optB88-vdW//r²SCAN+rVV10 gives the reaction Hf(NMe2)4 → Hf(NMe2)3* + NMe2* (Hf(NMe2)4 = tetrakis(dimethylamido)hafnium) at a full inhibitor layer of phenol (bound by phenol → C6H5O* + ½ H2; 2.7 per nm²) on clean (110) surface of tungsten (A = 1.48 nm² per cell) (remark: not checked against measurements) a transition-state energy (relative to the separated reactants) of 0.38 eV, an activation barrier (from the adsorbed state) of 1.57 eV, a shift of the transition-state energy by the inhibitor (inhibited less uninhibited surface, each at its best site) of 3.34 eV and a reaction energy (from the separated reactants to the adsorbed products) of -0.47 eV.
rev-vdW-DF2//r²SCAN+rVV10 predicts that the reaction [C3H4F3S]* + MoCl5 → Cl* + [C3H4F3S]MoCl4 at a full inhibitor layer of CF3C2H4SH (bound by CF3C2H4SH → C3H4SF3* + ½ H2; 5.9 per nm²) on bare Mo(110) (1.54 nm² cell) (remark: not checked against measurements; a structure isn't fully relaxed; the top may be a constrained point on the way into the layer) has a transition-state energy (relative to the separated reactants) of 4.95 eV.
r²SCAN+rVV10 gives the reaction Hf(NMe2)4 → C8H23HfN4* + H* (by C-H scission; Hf(NMe2)4 = tetrakis(dimethylamido)hafnium) at a full inhibitor layer of pentanenitrile (bound by BuCN → C5H8N* + ½ H2; 2.5 per nm²) on bare Ru(0001) (1.57 nm² cell) (remark: not checked against measurements) a transition-state energy (relative to the separated reactants) of -0.29 eV, an activation barrier (from the adsorbed state) of 0.58 eV, a shift of the transition-state energy by the inhibitor (inhibited less uninhibited surface, each at its best site) of 3.29 eV and a reaction energy (from the separated reactants to the adsorbed products) of -0.74 eV.
optB88-vdW//r²SCAN+rVV10 gives the reaction HfCp(NMe2)3 → Hf(C5H5)(NMe2)2* + NMe2* (HfCp(NMe2)3 = (cyclopentadienyl)tris(dimethylamido)hafnium) at a full inhibitor layer of isopropanol (bound by iPrOH → C3H7O* + ½ H2; 3.4 per nm²), less one molecule per cell, on clean (111) surface of copper (A = 1.48 nm² per cell) (remark: not checked against measurements; a lower path may exist; the inhibitors move aside, over an unknown barrier) a transition-state energy (relative to the separated reactants) of 1.24 eV, an activation barrier (from the adsorbed state) of 2.52 eV and a shift of the transition-state energy by the inhibitor (inhibited less uninhibited surface, each at its best site) of 1.63 eV.
optB88-vdW//r²SCAN+rVV10 predicts that the reaction [C6H6N]* + InMe3 → Me* + [C6H6N]InMe2 (InMe3 = trimethylindium) at a full inhibitor layer of aniline (bound by aniline + OH* → C6H6N* + H2O; 4.5 per nm²) on amorphous Al2O3 with 7.2 OH per nm² (1.11 nm² cell) (remark: not checked against measurements; one patch of a glass that a learned potential made; the slab has a lower form) has a transition-state energy (relative to the separated reactants) of 1.55 eV, an activation barrier (from the adsorbed state) of 2.11 eV, a reaction energy (from the separated reactants to the adsorbed products) of 1.37 eV and a reaction energy (from the separated reactants to the separated products) of 2.23 eV.
optB88-vdW//r²SCAN+rVV10 gives the reaction Hf(NMe2)4 → HfC8H24N4(H)* (in which the surface's O-H bond parts, with what it took from the surface in brackets; Hf(NMe2)4 = tetrakis(dimethylamido)hafnium) at a full inhibitor layer of dichlorodimethylsilane (bound by SiMe2Cl2 + H* → SiC2H6Cl* + HCl; 3.3 per nm²), less one molecule per cell, on amorphous HfO2 film surface with an areal OH density of 6.7/nm² (A = 1.19 nm² per cell) (remark: not checked against measurements; one patch of a glass that a learned potential made) a transition-state energy (relative to the separated reactants) of -0.15 eV and an activation barrier (from the adsorbed state) of 0.84 eV.
rev-vdW-DF2//r²SCAN+rVV10 predicts that the reaction Ru(tmm)(CO)3 → Ru(tmm)(CO)2* + CO* (Ru(tmm)(CO)3 = tricarbonyl(trimethylenemethane)ruthenium) at a full inhibitor layer of 1,2-ethanedithiol (bound by ethanedithiol → C2H5S2* + ½ H2; 3.4 per nm²), less one molecule per cell, on bare TiN(100) (1.78 nm² cell) (remark: not checked against measurements; from a constrained structure, not a true saddle; its electronic state is in doubt; the reference layer relaxed to a lower form; the top may be a constrained point on the way into the layer) has a transition-state energy (relative to the separated reactants) of 0.56 eV, an activation barrier (from the adsorbed state) of 1.28 eV and a shift of the transition-state energy by the inhibitor (inhibited less uninhibited surface, each at its best site) of 0.86 eV.
optB88-vdW//r²SCAN+rVV10 gives the reaction Ru(EtCp)2 → C14H17Ru* + H* (by C-H scission; Ru(EtCp)2 = bis(ethylcyclopentadienyl)ruthenium) at a full inhibitor layer of aniline (bound by aniline → C6H6N* + ½ H2; 4.3 per nm²) on bare (110) face of NiAl (A = 0.92 nm² per cell) (remark: not checked against measurements; from a constrained structure, not a true saddle) a transition-state energy (relative to the separated reactants) of 3.02 eV, an activation barrier (from the adsorbed state) of 4.04 eV and a shift of the transition-state energy by the inhibitor (inhibited less uninhibited surface, each at its best site) of 3.07 eV.
HSE06-D3(BJ)//r²SCAN+rVV10 gives the reaction [C4H9S]* + Ru(tmm)(CO)3 → [C4H9S]Ru(tmm)(CO)2* + CO (Ru(tmm)(CO)3 = tricarbonyl(trimethylenemethane)ruthenium) at a full inhibitor layer of butanethiol (bound by BuSH + OH* → C4H9S* + H2O; 5.8 per nm²) on hydroxylated hexagonal La2O3(0001), with 10.0 OH per nm² (1.20 nm² cell) (remark: not checked against measurements; from a constrained structure, not a true saddle; the slab has a lower form; the surface has many forms, and lower ones may exist) a transition-state energy (relative to the separated reactants) of 6.03 eV and an activation barrier (from the adsorbed state) of 6.36 eV.
r²SCAN+rVV10 gives the reaction O-H* + Ru(tmm)(CO)3 → O-Ru(CO)3(tmm·H)* (Ru(tmm)(CO)3 = tricarbonyl(trimethylenemethane)ruthenium) at a full inhibitor layer of phenylphosphonic acid (bound by PhPO3H2 + OH* → PC6H6O3* + H2O; 3.4 per nm²) on amorphous SiO2 film surface with an areal OH density of 4.1/nm² (A = 1.45 nm² per cell) (remark: not checked against measurements; a surface atom is drawn up, over an unknown barrier; from a constrained structure, not a true saddle; one patch of a glass that a learned potential made; the slab has a lower form) a transition-state energy (relative to the separated reactants) of 4.37 eV, an activation barrier (from the adsorbed state) of 4.96 eV and a shift of the transition-state energy by the inhibitor (inhibited less uninhibited surface, each at its best site) of 4.21 eV.
optB88-vdW//r²SCAN+rVV10 gives the reaction Ru(EtCp)2 → Ru(EtCp)* + EtCp* (Ru(EtCp)2 = bis(ethylcyclopentadienyl)ruthenium) at a full inhibitor layer of trimethoxy(propyl)silane (bound by Si(nPr)(OMe)3 → SiC6H15O3* + ½ H2; 1.4 per nm²) on clean (0001) surface of cobalt (A = 1.47 nm² per cell) (remark: not checked against measurements; from a constrained structure, not a true saddle) a transition-state energy (relative to the separated reactants) of 0.10 eV, an activation barrier (from the adsorbed state) of 1.26 eV and a shift of the transition-state energy by the inhibitor (inhibited less uninhibited surface, each at its best site) of 0.55 eV.
r²SCAN+rVV10 predicts that the reaction O-[C3H9Si]* + Hf(NMe2)4 → O-Hf(NMe2)3* + [C3H9Si]NMe2 (Hf(NMe2)4 = tetrakis(dimethylamido)hafnium) at a full inhibitor layer of (dimethylamino)trimethylsilane (bound by SiMe3(NMe2) + H* → SiC3H9* + C2H7N; 2.5 per nm²), less one molecule per cell, on amorphous Si2N2O with 1.7 NH2, 3.4 OH and 3.4 NH per nm² (1.18 nm² cell) (remark: not checked against measurements; from a constrained structure, not a true saddle; its edge-sharing tetrahedra may be unusually reactive; one patch of a glass that a learned potential made; the slab has a lower form) has a transition-state energy (relative to the separated reactants) of 1.62 eV and an activation barrier (from the adsorbed state) of 2.45 eV.
rev-vdW-DF2//r²SCAN+rVV10 gives the reaction C5H13O3Si* + H2 → C5H14O3Si + H* at a full inhibitor layer of trimethoxy(propyl)silane (bound by Si(nPr)(OMe)3 + H* → SiC5H13O2* + CH4O; 2.0 per nm²) on amorphous WO3 with 4.1 OH/nm² (model of the native oxide on W) (A = 1.46 nm² per cell) (remark: r2SCAN+rVV10 missed its lab check on layers' densities and losses; one patch of a glass that a learned potential made; the reference surface relaxed to a lower form) a transition-state energy (relative to the separated reactants) of 1.98 eV, a reaction energy (from the separated reactants to the adsorbed products) of 1.45 eV, a reaction energy (from the separated reactants to the separated products) of 2.12 eV and a desorption energy of the gaseous product of 0.67 eV.